DFT results

MN12-L predicts that Ni5 Ti1 in Cmmm has a density of states within about 0.2 eV of the Fermi energy of 1.002 states/eV per atom.

optPBE-vdW gives LiBGeO4 in I-4 a ΔEf of -2.26 eV atom⁻¹.